formula  symmetry  case  functional  remark  hole eff. mass (directional harmonic avg.) [m_e]
C₄H₁₀Cl₂N₁₀Zn  C2/c  +2.4% biaxial strain in the (001) plane  HSE06+D3  doubtful  8.195